Computed values

LaYIr$_2$As$_2$ (lanthanum yttrium iridium arsenide) (Pmm2), 2/2 superlattice by MS0 -> density of states N(E) averaged over approximately E$_F$ ± 0.4 eV 0.573 states/eV per atom
YCo$_2$Ge (yttrium cobalt germanide) (Cmcm) by DFT-HSE06 -> density of states N(E) averaged over approximately E$_F$ ± 0.4 eV 0.338 states/eV per atom, spin polarization near E$_F$ -0.32 %, maximum site-projected spin moment 1.604 μ_B
bcc Au by SG4 -> density of states N(E) averaged over approximately E$_F$ ± 0.4 eV 0.277 states/eV per atom
Zn-Ga-Mg-Al compound Zn$_4$Ga$_2$MgAl (C2/m), 1/1 superlattice by optB88-vdW -> density of states N(E) averaged over approximately E$_F$ ± 0.4 eV 0.305 states/eV per atom
HfZrCN (P$\bar{6}$m2), 2/2 superlattice by DFT-r2SCAN -> density of states N(E) averaged over approximately E$_F$ ± 0.4 eV 0.275 states/eV per atom
Cu-Au-Sn compound Cu$_5$Au$_5$Sn$_2$ (P2), 1/1 superlattice by DFT-PBEsol -> density of states N(E) averaged over approximately E$_F$ ± 0.4 eV 0.291 states/eV per atom
Zr8Co2IrPt (P422), 1 + 1 superlattice by DFT-r2SCAN -> density of states N(E) averaged over approximately E$_F$ ± 0.4 eV 1.145 states/eV per atom
Ta$_2$MoWN$_2$ (tantalum molybdenum tungsten nitride) (P4mm), 1/1 superlattice by MS2 -> density of states N(E) averaged over approximately E$_F$ ± 0.4 eV 0.267 states/eV per atom